| crystal | symmetry | case | functional | remark | result |
|---|---|---|---|---|---|
| intermetallic TiTaRu2 | P4/mmm, tetragonal | at p = 4 GPa | DFT (PBEsol) | - | lowest optical phonon frequency at Γ (imaginary shown as negative) 134.7 cm-1 |
| YAgTe2 (yttrium silver telluride) | P-421m, tetragonal | +1% uniaxial deformation along [110] | DFT (PBE) | - | theoretical E_g (direct) 0.907 eV |
| ordered Hf0.25Zr0.75S2 | P-4m2, tetragonal | - | r2SCAN+D3(BJ) | - | electron band mass 0.23 m0 |
| TiW3CN3 | P3m1, trigonal | - | r2SCAN meta-GGA | doubtful: it includes the strain energy of another functional's geometry | enthalpy of formation -0.54 eV atom⁻¹ |
| ScGaO3 (scandium gallium oxide) | Cm, monoclinic | - | r2SCAN+D3(BJ) | - | atomic volume 11.1 Å³/atom |
| Ba3Nb2VO9 (barium niobium vanadium oxide) | P-3m1, trigonal | - | r2SCAN meta-GGA | - | magnetic moment per atom 0.20 μB per atom |
| intermetallic Na2Zn | I4/mcm, tetragonal | same cell size and shape as Na2Au | DFT (PBEsol) | - | theoretical E_g 0.00 eV |
| ordered Ta0.5Nb0.5Co2 | P-6m2, hexagonal | (0001) plane strained biaxially by +1.6% | DFT (PBE) | - | atomic volume 12.9 Å³/atom |